Simulation summary

Calculations on Zr3Cu4Al2 in C2/m with r²SCAN yield a mean Bader basin volume (Zr) of 15.1 Å³, a mean Bader basin volume (Cu) of 19.2 Å³ and a mean Bader basin volume (Al) of 12.9 Å³.

Calculations on Li2(UO2)3(P2O7)2 in P-1 with r²SCAN yield a hole mass (at 14° from [1−10]) of 4.9 m_e, a hole mass (at 7° from [110]) of 5.2 m_e and a hole mass (at 10° from c) of 40 m_e.